BaCa3Rh6Cu2 (space group #160) by optB88-vdW -> mean density of states in a window of roughly ±0.4 eV centred on EF 0.949 states/eV per atom
SrCaTeO5 (space group #8) by r2SCAN meta-GGA -> formation energy from the elements -2.30 eV/atom
NCl (space group P-1) by r2SCAN+rVV10 -> calculated VBM–CBM gap 3.26 eV
VMnAl2 (space group #123) by DFT (PBEsol) -> net spin moment 0.56 μ_B/atom
CsK5Sb2 (space group P3m1) by DFT-LDA (remark: without LO-TO splitting) -> highest-frequency Γ mode without LO–TO splitting 143 cm⁻¹
Cr2NiAu (space group P4/mmm) by HSE06 hybrid DFT -> net spin moment 0.24 μ_B/atom
Ca3FeNb2O9 (space group #164), at 12 GPa by SevenNet-0 (machine-learned potential) -> cell volume per atom 12.0 Å^3/atom
TaW2Re4 (space group #107) by HSE06 hybrid DFT -> calculated VBM–CBM gap 0.00 eV
CoNi5 (space group P-62m) by r2SCAN meta-GGA -> mean density of states in a window of roughly ±0.2 eV centred on EF 1.325 states/eV per atom, spin polarisation in the vicinity of the Fermi level -78.48 %, max. atomic spin moment ms 2.020 μB
Hf6TlGaN (space group #216) by DFT-LDA -> mean density of states in a window of roughly ±0.2 eV centred on EF 0.870 states/eV per atom
TaRh2Co (space group #40) by AM05 -> mean density of states in a window of roughly ±0.2 eV centred on EF 0.782 states/eV per atom
Ta2CoIrSi2 (space group #115) by SevenNet-0 (machine-learned potential) -> formation energy from the elements -0.53 eV/atom